| compound | space group | system | functional | mean distance from the Al site to its 12 nearest neighbours [Å] |
|---|---|---|---|---|
| Al3Cu7 | Cm, no. 8 | - | PBEsol | 2.660 |
| Al3Cu2Co2 | C2/m, no. 12 | - | PBEsol | 2.638 |
| CaAl2Sb | P4/mmm, no. 123 | on the lattice of CaIn2Sb | r2SCAN | 3.388 |